First-principles data

1. V_O–2H complex near the interface of a-HfO₂ on a-SiO₂, a-HfO₂ side of interface 1, d = 2.7 Å: DFT (r2SCAN) (remark: one site in one model; the same calculation in HSE06 missed its lab check) Et − Ev (+2/0), a-HfO₂ 2.88 eV